First-principles data

Q: What does PET-OMat-S (machine-learned potential) give for CrNbMo2C2 [P3m1]?
A: The bulk modulus B_0 is 235 GPa.

Task: estimate the SCAN result for tetragonal ordered AlAs0.25Sb0.75 [I-42m].
Answer: bulk modulus B_0 61 GPa

Q: What does GGA-PBEsol give for tetragonal ordered Ba0.5Sr0.5Hf0.5Ti0.5O3 [P4/mmm]?
A: The bulk modulus B_0 is 175 GPa.

Q: What does LAK give for Ag (metallic silver)?
A: The bulk modulus B_0 is 78 GPa.
Measurements on it find a bulk modulus of 100 GPa (fcc, commercial purity).